## Na8Rb2Cs2AsP3 (Fmm2)
M06-SX results
remark: doubtful: it includes the strain energy of another functional's geometry
ΔH_mix relative to CsRbNa4As2 (Pmm2) and CsRbNa4P2 (Pmm2): 0.126 meV atom⁻¹